We ran HSE06+D3(BJ) on monoclinic Sb4SSeTe4 (Pm) and found that its calculated energy gap is 0.73 eV.
Experiment gives GeS2 (amorphous) an optical gap of 3.2 eV (298 K, approximate). When tetragonal GeS2 (germanium disulfide) (P4_2/nmc) is calculated with HSE06+D3(BJ), the calculated energy gap is 2.37 eV.
We ran HSE06 on hexagonal SiSn (P6_3mc) and found that its calculated energy gap is 0.94 eV.
When monoclinic In3Ga2P2Sb3 (C2) (biaxially strained by +1.6% in the (010) plane, cell otherwise fixed) is calculated with evGW@r2SCAN, the calculated energy gap is 0.65 eV.
When AgTlTe (Pnma) (+1.6% biaxial strain in the (001) plane) is calculated with HSE06, the calculated energy gap is 1.19 eV.
In the lab, MgTe (phase not stated) at ambient pressure shows a band gap of 3.49 eV. When B1 magnesium telluride (under 0.5 GPa) is calculated with GW (G₀W₀@r2SCAN), the calculated energy gap is 1.53 eV.
When Zr3NbGa2C2 (P3m1) (on the lattice of Zr3NbAl2C2) is calculated with HSEsol, the calculated energy gap is 0.00 eV.
We ran DSH+SOC on monoclinic AuGeTaO5 (C2/c) and found that its calculated energy gap is 3.70 eV.
When monoclinic CuInZrSe3 (P2_1/m) is calculated with r2SCAN0, the calculated energy gap is 1.59 eV.
When tetragonal Cs2KRbCa4Sb4 (I4mm) (under uniaxial strain of -0.5% in the [100] direction) is calculated with HSE06, the calculated energy gap is 2.12 eV.
When tetragonal Li2CdSiSe4 (I-42m) is calculated with r2SCAN, the calculated energy gap is 2.28 eV.
We ran HSE06 on orthorhombic ScHf2N3 (Immm) and found that its calculated energy gap is 0.00 eV.
We ran rev-vdW-DF2 on tetragonal NbRu2 (I4/mmm) and found that its calculated energy gap is 0.00 eV.
When tetragonal Na2SrSbF (P4/mmm) (with the lattice vectors of Na2SrBiF) is calculated with r2SCANh, the calculated energy gap is 1.80 eV.
When trigonal Hf2TiSe4Te2 (P3m1) (strained +4.5% in shear between [11-20] and [0001]) is calculated with HSE06+D3(BJ), the calculated energy gap is 0.00 eV.
We ran r2SCAN+D3(BJ) on cubic CdLa3O (Pm-3m) (under uniaxial strain of +1% in the [110] direction) and found that its calculated energy gap is 0.00 eV.